{"formula": "tetragonal Al5PdTb", "sg": "P4/mmm", "xc": "HSE06 hybrid DFT", "B0 [GPa]": 95}
{"formula": "monoclinic Mg5CaSe6", "sg": "C2/m", "xc": "PET-MAD-S 1.6 (machine-learned potential)", "B0 [GPa]": 63}
{"formula": "Sc2CuGa3", "sg": "P3m1", "xc": "DFT (PBEsol)", "B0 [GPa]": 96}
{"formula": "Hf5IrGa2", "sg": "I4/mmm", "xc": "r2SCAN meta-GGA", "B0 [GPa]": 135}
{"formula": "Mn3Cu2Cd3", "sg": "Immm", "xc": "PET-OMat-S (machine-learned potential)", "B0 [GPa]": 78}
{"formula": "hexagonal InMo3C2", "sg": "P6_3/mmc", "xc": "r2SCAN meta-GGA", "B0 [GPa]": 210}
{"formula": "tetragonal InAg2Ca3", "sg": "P4/mmm", "xc": "PET-OMat-S (machine-learned potential)", "B0 [GPa]": 35}
{"formula": "monoclinic BiYNa2Te4", "sg": "P2/m", "xc": "r2SCAN meta-GGA", "B0 [GPa]": 31}
{"formula": "hexagonal PtSc6Se2", "sg": "P-62m", "xc": "PET-OMAD-S (machine-learned potential)", "B0 [GPa]": 79}
{"formula": "orthorhombic Cu2CdCo6Si3", "sg": "Cmmm", "xc": "PET-OMat-S (machine-learned potential)", "B0 [GPa]": 171}
{"formula": "tetragonal LiNi2Co", "sg": "P4/mmm", "xc": "DFT (PBEsol)", "B0 [GPa]": 111}
{"formula": "Sr2CuSb", "sg": "Fm-3m", "xc": "r2SCAN meta-GGA", "B0 [GPa]": 37}
{"formula": "tetragonal Ga4Cu3PdBa2", "sg": "P-4m2", "xc": "r2SCAN meta-GGA", "B0 [GPa]": 39}
{"formula": "cubic InCr6P", "sg": "Pm-3", "case": "in the Cr6AlP lattice", "xc": "HSE06 hybrid DFT", "B0 [GPa]": 316}
{"formula": "SmSnO", "sg": "P4/nmm", "xc": "MACE-MPA-0 (machine-learned potential)", "B0 [GPa]": 62}
{"formula": "tetragonal CuLi2Cl3", "sg": "I4/mmm", "xc": "MACE-MPA-0 (machine-learned potential)", "B0 [GPa]": 38}